First-principles data

rearranged form of amorphous HfO2 with F, then modified (O replaced by 2 F: 5.0 per nm²), recoil ejection of HfF5 from the surface, whole HfF5 group kicked away from the surface along its normal, ligands shared with neighbours included, 2 Hf-F and 4 F-Hf surface bonds, Hf 1.82 Å below the topmost atom, 1.19 nm² slab cell at 0 K
functional: PBEsol on r2SCAN geometries
remark: not checked against measurements; a learned potential made the glass
energy to remove a neutral HfF5 fragment to infinity without any relaxation: 13.46 eV

H-covered Si(110) (one H on each first-layer Si) after incorporating 2.4 HCl units per nm² of surface, recoil ejection of H from the surface, outermost H atom with 1 H-Si bond to the surface, recoil along the outward surface normal, 1.25 nm² cell, 0 K
functional: r2SCAN
remark: this method missed its lab check on differences between elements' cohesive energies
neutral H removal energy at frozen geometry: 3.73 eV